First-principles data

Crystal; Space group; Case; Method; Remark; Result
Mn₃Ir₁₃; Amm2, no. 38; -; PBEsol; not the ground state; "DOS within ~0.4 eV of EF 0.972 states/eV per atom; spin polarization near EF 8.53 %; GH 211.2 GPa; modulus of elasticity (Hill average) 516.8 GPa; largest local spin magnetic moment μ_spin 2.432 Bohr magnetons; polycrystalline Poisson's ratio ν (Hill average) 0.223"
Nb₂CrMn₃Ir₆; C2/m, no. 12; -; LDA; doubtful; "DOS within ~0.4 eV of EF 0.796 states/eV per atom; spin polarization near EF -19.62 %; largest local spin magnetic moment μ_spin 1.868 Bohr magnetons"
AgPSe; Pnma, no. 62; -1.6% biaxial strain parallel to (001); LDA; -; DOS within ~0.4 eV of EF 0.134 states/eV per atom
Sc₂GeTe; P3̄m1, no. 164; -; r²SCAN; -; "DOS within ~0.4 eV of EF 0.620 states/eV per atom; total-energy difference E − E(ordered P63/mmc) 163.4 meV/atom"
W₃GaC₂; P6₃/mmc, no. 194; -; r2SCAN+rVV10; -; DOS within ~0.4 eV of EF 0.572 states/eV per atom
Ti3TaMn4; C2/m; -; r²SCAN; -; "DOS within ~0.4 eV of EF 1.092 states/eV per atom; total-energy difference E − E(ordered Pmmm) -2.497 meV/atom"
AlMo; I4₁/amd, no. 141; -; HSE06; -; "DOS within ~0.4 eV of EF 0.229 states/eV per atom; energy difference ΔE with respect to the C2/m phase -62.16 meV/atom"
NbMoCu₂Al₄; C2, no. 5; -; r²SCAN; -; "DOS within ~0.4 eV of EF 0.578 states/eV per atom; total-energy difference E − E(ordered P4̄m2) -4.304 meV/atom"